r2SCAN+U gives orthorhombic Cr1 F8 Na2 Tl1 in Cmmm a field gradient Vzz (Na) of 0.42 ×10²¹ V/m², a field gradient's asymmetry (Na) of 0.34, a quadrupole coupling size (Na) of 1.05 MHz, a highest NQR line (Na) of 0.537 MHz, a field gradient Vzz (Tl) of 33.4 ×10²¹ V/m² and a field gradient's asymmetry (Tl) of 0.76.
r2SCAN+rVV10 predicts that tetragonal Bi5 La9 O5 in P4/n has a bulk modulus of 69 GPa.
r2SCAN+rVV10 gives monoclinic C14H14CdN6O3S2 in C2/c a mean electron effective mass of 7.80 electron masses.
DFT (r2SCAN) gives trigonal C1 Ga1 N1 Ti3 in P-3m1 an electrons per atom (filled shells, Ti 3d) of 2.7, a band centre from the Fermi level (filled shells, Ti 3d) of -2.88 eV, an electrons per atom (filled shells, Ga 4s) of 1.2, a band centre from the Fermi level (filled shells, Ga 4s) of -6.12 eV, an electrons per atom (filled shells, Ga 4p) of 2.3 and a band centre from the Fermi level (filled shells, Ga 4p) of -2.73 eV.
DFT (r2SCAN) predicts that Bi5Cu4S10 in C2/m has a resistivity times mean free path along worst axis of 293 ×10⁻¹⁶ Ω m².
DFT (r2SCAN) gives monoclinic Ag1 Al1 Cu1 in C2/m an interband ε2 (3 eV) of 12 and an interband ε2 (5 eV) of 4.7.
DFT (r2SCAN) predicts that ScPd4Zn5 in P4/mmm has an electrons per atom (filled shells, Sc 3d) of 2.2, a band centre from the Fermi level (filled shells, Sc 3d) of -1.57 eV, an electrons per atom (filled shells, Pd 4d) of 9.6, a band centre from the Fermi level (filled shells, Pd 4d) of -3.25 eV, an electrons per atom (filled shells, Zn 3d) of 10 and a band centre from the Fermi level (filled shells, Zn 3d) of -7.43 eV.
DFT (r2SCAN) gives tetragonal Ni1 Pt1 Zr4 in I422 a reflectance (450 nm) of 55 %, a reflectance (550 nm) of 59 %, a reflectance (633 nm) of 62 % and a reflectance (650 nm) of 63 %.
r2SCAN shifted to the HSE06 gap predicts that monoclinic N1 Nb1 O1 in P21/m has a refractive index at long wavelengths of 2.92, an electronic permittivity of 8.54, a refractive index at 589 nm of 3.16, a birefringence at long wavelengths of 0.268, a birefringence at 589 nm of 0.380 and an onset of direct absorption at 1 per μm of 2.69 eV.
DFT (r2SCAN) predicts that rhombohedral Au1 Bi2 Pd3 Sb6 in R-3 has an absorption of a small sphere in water (400 to 700 nm) of 10 μm²/μm³ and an absorption of a small sphere in water (700 to 1350 nm) of 3.2 μm²/μm³.
DFT (r2SCAN) predicts that tetragonal Bi3 Pd12 Zr1 in P4/mmm has an electrons per atom (filled shells, Zr 4d) of 2.7, a band centre from the Fermi level (filled shells, Zr 4d) of -3.42 eV, an electrons per atom (filled shells, Pd 4d) of 9.3, a band centre from the Fermi level (filled shells, Pd 4d) of -3.04 eV, an electrons per atom (filled shells, Bi 6s) of 1.7 and a band centre from the Fermi level (filled shells, Bi 6s) of -11.52 eV.
DFT (r2SCAN) predicts that trigonal Nb2 Ru4 Zn3 in P-3m1 has an absorption of a small sphere in water (400 to 700 nm) of 7.3 μm²/μm³ and an absorption of a small sphere in water (700 to 1350 nm) of 2.6 μm²/μm³.
DFT (r2SCAN) predicts that orthorhombic Ba1 F5 O1 V1 in Pbcm has an electrons per atom (filled shells, F 2p) of 5.6 and a band centre from the valence band top (filled shells, F 2p) of -1.96 eV.
DFT (r2SCAN) predicts that orthorhombic Au1 Ba1 Ga1 Sr1 in Amm2 has a quadrupole coupling size (Sr) of 26.3 MHz, a highest NQR line (Sr) of 4.31 MHz, a field gradient Vzz (Ga) of -4.78 ×10²¹ V/m², a field gradient's asymmetry (Ga) of 0.65, a quadrupole coupling size (Ga) of 19.8 MHz and a highest NQR line (Ga) of 10.6 MHz.
DFT (r2SCAN) gives Ru2Ir in Cmcm a nearest neighbours (Ru–Ir) of 2.65 Å.
r2SCAN+U gives MgV6O15 in Cm a volume of 11.7 Å³ per atom.
DFT (r2SCAN) gives the 99Ru Mössbauer effect in orthorhombic Bi1 In2 O8 Ru1 in Cmmm an isomer shift against Ru metal (Ru) of 0.11 mm/s, a quadrupole coupling (Ru) of -1.45 mm/s, a field gradient Vzz (Ru) of -18.7 ×10²¹ V/m² and a field gradient's asymmetry (Ru) of 0.38.
r2SCAN+rVV10 predicts that orthorhombic Al1 Sc1 Te3 in Ama2 has an electrons per atom (filled shells, Sc 3d) of 1.6, a band centre from the valence band top (filled shells, Sc 3d) of -2.30 eV, an electrons per atom (filled shells, Al 3p) of 1.8, an electrons per atom (filled shells, Te 5s) of 1.7, a band centre from the valence band top (filled shells, Te 5s) of -10.97 eV and an electrons per atom (filled shells, Te 5p) of 4.5.
DFT (r2SCAN) predicts that the 151Eu Mössbauer effect in orthorhombic Eu1 Ge2 Li1 in Pnma has an isomer shift against EuF3 (Eu) of -8.9 mm/s, a quadrupole coupling (Eu) of 10.50 mm/s, a field gradient Vzz (Eu) of 8.35 ×10²¹ V/m² and a field gradient's asymmetry (Eu) of 0.89.
r2SCAN+rVV10 shifted to the HSE06 gap gives triclinic MnC6H2O4N2·2H2O in P-1 a refractive index at long wavelengths of 1.74, an electronic permittivity of 3.04, a refractive index at 589 nm of 1.80, a birefringence at long wavelengths of 0.361, a birefringence at 589 nm of 0.357 and an onset of direct absorption at 1 per μm of 2.39 eV.
DFT (r2SCAN) gives tetragonal Fe4 Ni4 Rh5 in I4/m a volume of 12.5 Å³ per atom.
r2SCAN+SOC gives Fe2Al5 in P63/mmc a magnetic anisotropy constant of 0.021 MJ/m³ and a magnetic anisotropy energy of 0.0065 meV per magnetic atom.
DFT (r2SCAN) gives Ca2Rh4ZnAs3 in P-4m2 a bulk modulus of 130 GPa.
DFT (r2SCAN) predicts that Na4InPu3S8 in R-3m has a volume of 23.2 Å³ per atom.